## monoclinic HfO2, complex of a tungsten dopant on a hafnium site and a carbon dopant on an oxygen site, charge +1, spin 1/2, on the O site with 4 Hf at a mean 2.20 Å, about C1 symmetry, nucleus: O with 3 Hf at 2.03 to 2.14 Å, 2.9 Å from the atom with the most spin
hybrid DFT (HSE06) results
remark: this charge is never the stable one
smallest-magnitude principal value of the ¹⁷O hyperfine tensor: -3.51 MHz
¹⁷O A-tensor eigenvalue of intermediate magnitude: -3.61 MHz
¹⁷O HFC principal value Aii (greatest in magnitude): -14.1 MHz
core-polarization contribution to the ¹⁷O isotropic hyperfine coupling constant: 2.69 MHz